Simulation summary

diamond C(111):H surface (one H per top-layer C), band of the antisymmetric C-H stretch of CH3 bonded to N (the lower in wavenumber of 2 such; 6 modes per cell) at the reacting site after the step C-H* + Hf(NMe2)4 → C-Hf(NMe2)3* + HNMe2, 0.9 nm² cell by rev-vdW-DF2 (remark: the product may have lower forms) → avg. bond length (stretching bonds) 1.111 Å
bare rutile TiO<sub>2</sub>(110), ordered monolayer of the carboxylic acid C13H26O2 (R-COOH → RCOO* + H*, R = dodecyl, H* on a surface anion) by optB88-vdW on rev-vdW-DF2 geometries (remark: not checked against measurements; sensitive to the slab's thickness; a small difference, which magnifies errors) → reaction energy per additional molecule as coverage goes from 2.61 to 3.49 nm⁻² (negative if favourable) -2.9 eV
α-cristobalite SiO<sub>2</sub>(101) surface with 4.9 single silanol groups per nm², band of the O-H stretch of weakly hydrogen-bonded OH bonded to Si (2 modes per cell) at the reacting site after the step O-SiMe3* + HfCl4 → O-HfCl3* + SiMe3Cl (earlier: SiMe3(NMe2) binds at O-H and loses NMe2 as HNMe2), 1.6 nm² cell by PBEsol (remark: not checked against measurements; the product may have lower forms; rough, from few k-points) → infrared band strength per cell, summed over the two in-plane axes 640 km/mol
HCOO adsorbed on Ru(0001) precovered with 3.1 Me-amd per nm², 1.59 nm² cell, Me-amd: N,N'-dimethylacetamidinate by r2SCAN+rVV10//rev-vdW-DF2 (remark: the same calculation in rev-vdW-DF2 missed its lab check on clean surfaces) → formation energy (gas-phase references: H<sub>2</sub>O, CH<sub>4</sub>, H<sub>2</sub>) 0.91 eV
AlN (aluminum nitride), vanadium-for-Al substitution, charge 0, spin 1, about C3v symmetry, nucleus: N with 3 Al at 1.87 to 1.89 Å and 1 V at 1.97 Å, 1.97 Å from the atom with the most spin, mean of 3 alike by r2SCAN on HSE06 geometries → e²Qq/h (¹⁴N) -0.12 MHz, site spin magnetisation (Voronoi-cell integration) 0.021 electrons
two-Si-coordinated N dangling bond with extra H near the interface of Si<sub>3</sub>N<sub>4</sub> and the polar faces of GaN, 3.3 Å into the amorphous Si3N4 from interface 1, the Ga face, (0001), of GaN against Si3N4 by HSE06 (remark: one site in one model; the defect moves or rebonds away from this site; a lower structure may be missing; not checked against measurements) → E<sub>b</sub>,H (positive if bound) w.r.t. interstitial H 1.8 Å into amorphous Si<sub>3</sub>N<sub>4</sub> at E<sub>F</sub> = GaN mid-gap -0.24 eV, hydrogen binding energy relative to the interstitial 1.8 Å inside amorphous Si<sub>3</sub>N<sub>4</sub>, with the Fermi level at the GaN conduction band minimum (positive if bound) -0.24 eV
amorphous Si:H at 10 at.% H concentration (cell composition H<sub>12</sub>Si<sub>108</sub>), reaction Si-H + NH3 → Si-NH2 + H2 of one molecule with one Si-H bond, at one 1.51 Å bond picked for a low product, with the attacked Si bonded to 1 H and 3 Si, and the leaving H to 1 Si by r2SCAN+rVV10 (remark: a learned potential made the glass; the highest of 2 saddles) → theoretical band gap E<sub>g</sub> at Γ for the transition structure 0.94 eV
H<sub>2</sub> on aluminum-terminated D0₂₃-structured ZrAl<sub>3</sub>(110) by detailed balance with unit sticking on r2SCAN+rVV10//rev-vdW-DF2 (remark: the same calculation in rev-vdW-DF2 missed its lab check on binding energies) → lg(k<sub>des</sub>/s⁻¹) at T = 200 °C 11.5, lg(k<sub>des</sub>/s⁻¹) at T = 300 °C 11.4, lg(k<sub>des</sub>/s⁻¹) at T = 400 °C 11.4
the first transition state in the aqueous cleavage of the Si-O bond of Si(NH2)(OH)2-OSiH3 (a cluster model of silicon oxynitride) by H2PO4⁻, 3 further explicit waters, etchant at 1 mol/L, associative path; at this point: Si-O forms and H transfer by ωB97M-V/SMD//B3LYP-D4 → Si-O WBO (bond to leaving group) 0.74, q<sub>IAO</sub>(central Si) 1.89 e, IAO atomic charge on the departing O atom -1.01 e, Si-O WBO (bond being formed) 0.10
shorted capacitor of wurtzite Al0.67Sc0.33N (0001) on Pt(111) and under Nb-ended NbN(111), 8 cation planes thick, ordered alloy with zigzag chains of the rarer cation, fcc Pt and rock-salt NbN strained to fit the film, abrupt single-domain model, polarized toward the top interface by TASK on r2SCAN+rVV10 geometries (remark: the same calculation in HSE06 missed its lab check; the top electrode is strained by up to 5.0%; a band edge is near the Fermi level in r2SCAN+rVV10, so carriers may spill into the film) → electron barrier Φ<sub>e</sub> at the interface with negative bound polarization charge 2.07 eV, conduction-band offset from the electrode Fermi level (P toward the interface) 0.52 eV, hole barrier height for polarization directed away from the interface 1.48 eV, p-type SBH (polarization into the interface) 3.02 eV
one H atom on a free-standing h-BN sheet, one layer thick, with a Stone–Wales bond-rotation defect, the relaxed defect's two sides differ, and one is called the upper, at the transition state for passing through by r2SCAN+rVV10 (remark: the atom heals the defect) → height above the sheet's mid-plane -0.17 Å, partial charge on H (Bader) -0.76 e, local magnetic moment of H (PAW sphere) 0.01 μ_B, minimum interatomic distance d<sub>min</sub> between guest hydrogen and the sheet's boron 1.21 Å, largest atomic shift in the 2D host lattice 0.55 Å, distortion energy of the sheet 2.03 eV
rutile germanium dioxide [P4<sub>2</sub>/mnm, no. 136], Tc-for-Ge substitution, charge +1, spin 1, about C2h symmetry, nucleus: Ge with 6 O at 1.85 to 1.91 Å, 2.93 Å from the atom with the most spin, mean of 2 alike by HSE06 (remark: the ground state is unsure) → e²qQ/h of ⁷³Ge 15.6 MHz, asymmetry of the EFG tensor 0.79, site spin magnetisation (Voronoi-cell integration) 0.013 electrons, spin-up minus spin-down s occupation in the atom's PAW sphere 0.009 electrons, spin-up minus spin-down p occupation in the atom's PAW sphere 0.007 electrons, d-orbital spin population in the atom's PAW sphere 0.001 electrons
hexagonal NbB<sub>2</sub> (niobium diboride) [P6/mmm, no. 191], vanadium-for-Nb substitution by RPBE on r2SCAN geometries (remark: not checked against measurements) → defect formation energy of dissolved V, chemical potentials fixed by bulk V and bulk Nb 0.21 eV
gas-phase abstraction MoH2(EtCp)2 + H → MoH2(cyclo[C(CH2CH2)CHCHCHCH])(EtCp) + H2 by transition-state theory with Eckart tunneling on ωB97M-V//ωB97X-D3(BJ) (remark: not checked against measurements) → decadic logarithm of the fraction of reactive collisions in the infinite-pressure limit at 100 °C -7.3, decadic logarithm of the fraction of reactive collisions in the infinite-pressure limit at 200 °C -6.3, decadic logarithm of the fraction of reactive collisions in the infinite-pressure limit at 300 °C -5.7, decadic logarithm of the fraction of reactive collisions in the infinite-pressure limit at 400 °C -5.2
4H-silicon carbide, N-Be pair (N<sub>C</sub>–Be<sub>Si</sub>), 4H polytype, charge 0, spin 1/2, on the hexagonal site of C and the hexagonal site of Si, about Cs symmetry, nucleus: C with 4 Si at 1.89 to 1.91 Å, 2.98 Å from the atom with the most spin, mean of 2 alike by r2SCAN on HSE06 geometries → site spin magnetisation (Voronoi-cell integration) 0.058 electrons
gas-phase addition MoO2(acac)2 + BCl3 → MoO(BCl2O)(acac)2Cl, acac: acetylacetonate by PBE0-D3(BJ)//ωB97X-D3(BJ) (remark: not checked against measurements) → enthalpy change at 298 K from the separated reactants to the singlet activated complex of step 2 of 2 -19.6 kJ/mol
monoclinic gallium oxide, S-Fe pair (S<sub>O</sub>–Fe<sub>Ga</sub>), charge +2, spin 5/2, on the O site with 3 Ga at a mean 1.91 Å and the Ga site with 6 O at a mean 2.00 Å, about C1 symmetry, nucleus: O with 3 Ga at 1.88 to 2.11 Å and 1 Fe at 1.95 Å, 1.95 Å from the atom with the most spin by PBEsol on HSE06 geometries → isotropic ¹⁷O hyperfine constant A<sub>iso</sub> -10.1 MHz, ¹⁷O anisotropic HFCC A<sub>aniso</sub> (A∥ = A<sub>iso</sub> + 2A_aniso) -3.32 MHz, eQV_zz/h at the ¹⁷O nucleus -2.43 MHz, site spin magnetisation (Voronoi-cell integration) 0.164 electrons
amorphous HfO2 on monolayer WSe2, Se vacancy with added 2 H (charge 0; 2.0 Å into the monolayer WSe2 from the interface; nearest its centre are H at 0.9 Å, H at 1.0 Å and W at 2.3 Å) in a stack by PBEsol on HSE06+D3(BJ) geometries (remark: atoms' shifts narrowly missed their lab check; one small model of the interface) → defect-induced initial-state Se 3d core-level shift for one atom 3.4 Å from the defect center 0.05 eV, defect-induced initial-state Hf 4f core-level shift for one atom 3.9 Å from the defect center -0.01 eV, defect-induced initial-state O 1s core-level shift for one atom 3.9 Å from the defect center 0.07 eV, defect-induced initial-state O 1s core-level shift for one atom 4.0 Å from the defect center 0.04 eV, defect-induced W 4f BE shift without final-state effects (mean of 2 atoms 4.0 Å from the defect center) -0.02 eV, defect-induced initial-state W 4f core-level shift for one atom 4.1 Å from the defect center 0.01 eV
Ir [Fm-3m], solute W on the (111) surface, unreconstructed, with the B step (close-packed, with a triangular microfacet), on the vicinal (332) surface with terraces 12.5 Å wide, one W per 8.1 Å of step, with W as an adatom on the terrace, in an hcp hollow by RPBE on rescaled PBEsol geometries → W site moment, m(W) 0.0 μ_B
the reaction Zn(C2H5)(acac)* → Zn(C2H5)* + acac* on Co(0001), acac: acetylacetonate by harmonic transition-state theory on RPBE//rev-vdW-DF2 (remark: a bond is so stretched that an adsorbate may be little more than its pieces; the path may not begin at the reactant's pose; no saddle, as the path falls straight to the products; the reactant is unbound in this method, so this means little) → log10 k<sub>fwd</sub> (s⁻¹) at 200 °C 12.2, log10 k<sub>fwd</sub> (s⁻¹) at 300 °C 12.2, log10 k<sub>fwd</sub> (s⁻¹) at 400 °C 12.2
GaN (gallium nitride), Fe-F pair (Fe<sub>Ga</sub>–F<sub>N</sub>), charge +1, spin 2, about Cs symmetry, nucleus: Ga with 4 N at 1.91 to 1.95 Å, 3.31 Å from the atom with the most spin by PBEsol on HSE06 geometries (remark: the isotropic part lacks core polarization) → Fermi contact term for ⁶⁹Ga 14.5 MHz, ⁶⁹Ga anisotropic hyperfine parameter b (A∥ = a + 2b) 1.41 MHz
hexagonal Ti<sub>5</sub>Si<sub>3</sub> (pentatitanium trisilicide) [P6<sub>3</sub>/mcm, no. 193], solute Zr atoms, rich limits set by the pure elements or spontaneous vacancies, ignoring other compounds by optB86b-vdW on r2SCAN geometries (remark: the same calculation in r2SCAN missed its lab check; this route is in doubt) → activation energy for Ti-vacancy-mediated diffusion at equilibrium under Ti-rich conditions, referenced to the most stable site 5.60 eV, equilibrium E<sub>a</sub> for Ti-vacancy-assisted diffusion from the ground-state site, Si-rich 4.36 eV
As-site vacancy near the interface of Al<sub>2</sub>O<sub>3</sub> atop As-terminated GaAs(001), 9.4 Å into the GaAs from interface 1, the upper As-terminated (001) face of GaAs against Al2O3, at a site bonded to 4 Ga by HSE06 (remark: one site in one model; this method missed its lab check) → +1/-1 trap level above the GaAs valence band edge 0.71 eV, thermodynamic transition level (+1/-1), energy below the conduction band edge of GaAs 0.54 eV, (+1/-1) charge transition level above the VBM of amorphous Al<sub>2</sub>O<sub>3</sub> 4.62 eV, (+1/-1) charge transition level below the CBM of amorphous Al<sub>2</sub>O<sub>3</sub> 0.82 eV
six-coordinated surface site of GaF<sub>3</sub>(01-12), reaction Ga* + F* + HCOOH(g) → Ga(HCOO)* + HF(g) at a top Ga atom (originally bonded to 6 F), 2.01 nm² cell by RPBE//r2SCAN+rVV10 (remark: not checked against measurements; a state may be metastable) → reaction energy of the ligand's uptake -0.45 eV
aqueous cleavage of the Si-Si bond of SiH(OSiH3)(SiH3)-SiH3 (a cluster model of silicon's native oxide) by HF2⁻ with NH4⁺, 3 further explicit waters, etchant at 1 mol/L, its parts already together, associative path by r2SCAN-D4/SMD//B3LYP-D4 (remark: this method missed its lab check) → relative Gibbs energy of the pre-reactive complex (25 °C, separated reactants as zero) 32.7 kJ/mol, ΔG(separated reactants → TS1) for Si-F formation with 2 H transfers at 25 °C 43.0 kJ/mol, ΔG of the first intermediate (adduct) vs. separated reactants at 25 °C 38.7 kJ/mol, Gibbs energy change from the separated reactants to transition state 2 (Si–Si bond scission) at 25 °C 82.9 kJ/mol, ΔG(separated reactants → Int2) at 25 °C, with the bond cleaved and a new substituent on the central atom 71.3 kJ/mol, free energy of TS3 with respect to the isolated reactants at 25 °C for Si–F bond formation with 3 hydrogen transfers 68.4 kJ/mol
one adsorbed Ti atom on the bare (110) surface of RuAl by transition-state theory on RPBE with rev-vdW-DF2's prefactor (remark: the same calculation in r2SCAN+rVV10 missed its lab check on barriers) → jump rate per path along the easiest diffusion direction at 25 °C 1.4e-06 s⁻¹, jump rate per path along the easiest diffusion direction at 100 °C 0.010 s⁻¹, jump rate per path along the easiest diffusion direction at 250 °C 250 s⁻¹, jump rate per path along the easiest diffusion direction at 400 °C 68000 s⁻¹
bare Pt(111) surface, ordered monolayer of the phosphonic acid C8H19O3P (R-PO(OH)2 → RPO3* + H2, R = octyl), 4.28 molecules per nm², 2 per cell by BEEF-vdW on rev-vdW-DF2 geometries (remark: not checked against measurements) → monolayer formation energy per molecule from the uncoated substrate and the vapor (negative values favorable) 0.23 eV, work function of the unfunctionalized surface 5.92 eV
homogeneous gas-phase protolytic reaction between W(NH<sub>2</sub>)<sub>3</sub>Cl<sub>3</sub> and NH<sub>3</sub> producing W(NH<sub>2</sub>)<sub>4</sub>Cl<sub>2</sub> and HCl by transition-state theory with Eckart tunneling on CCSD(T)//ωB97X-D3(BJ) (ωB97X-V for some structures) (remark: the same calculation in ωB97M-V missed its lab check on rates; its basis overbinds saddles with such heavy atoms, so the barrier is probably too low) → log10 k at 100 °C (high-pressure limit, k in cm³ molecule⁻¹ s⁻¹) -17.5, log10 k at 200 °C (high-pressure limit, k in cm³ molecule⁻¹ s⁻¹) -16.6, log10 k at 300 °C (high-pressure limit, k in cm³ molecule⁻¹ s⁻¹) -16.1, log10 k at 400 °C (high-pressure limit, k in cm³ molecule⁻¹ s⁻¹) -15.7
a-HfO<sub>2</sub> (6.7 OH/nm²), band of the bend of OH bonded to two Hf (the 3rd highest in wavenumber of 4 such; one mode per cell) at the reacting site before the step O-H* + HfCl4 → O-HfCl3* + HCl, 1.2 nm² cell by r2SCAN+rVV10 (remark: not checked against measurements; one small patch, and a learned potential made the glass) → per-cell infrared absorption intensity for light polarized normal to the surface 35 km/mol
orthorhombic Si<sub>2</sub>CN<sub>4</sub> (silicon carbodiimide nitride) [Aea2, no. 41], Re-for-Si substitution by r2SCAN with HSE06 band edges (remark: the carriers may be the host's own; a charge may not be stable) → minimum stable charge state -3 e
NH<sub>2</sub>/NH-terminated β-Si<sub>3</sub>N<sub>4</sub>(0001) (6.0 NH<sub>2</sub> nm⁻², 6.0 NH nm⁻²), reaction N-SiH2(NEt2)* + NH2 → N-SiH2(NH2)* + NEt2 (ligand's substitution by a radical; following N-H* + SiH2(NEt2)2 → N-SiH2(NEt2)* + HNEt2; the grafted Si is bonded to one NH of the surface), 1.50 nm² cell by transition-state theory on rev-vdW-DF2//r2SCAN+rVV10 (remark: not checked against measurements) → common logarithm of the rate constant in s⁻¹ for going from the path's initial state over the barrier at 300 °C 9.6, common logarithm of the rate constant in s⁻¹ for going from the path's initial state over the barrier at 400 °C 9.8
theta-alumina, H-N pair (H<sub>i</sub>–N<sub>O</sub>), charge +1, spin 1/2, on the O site with 3 Al at a mean 1.79 Å, about C1 symmetry, nucleus: Al with 3 O at 1.72 to 1.85 Å and 1 N at 1.82 Å, 1.82 Å from the atom with the most spin by PBEsol on HSE06 geometries (remark: this charge is never the stable one; the isotropic part lacks core polarization) → isotropic hyperfine parameter a for ²⁷Al -33.8 MHz, ²⁷Al anisotropic hyperfine constant b (A∥ = a + 2b) -1.01 MHz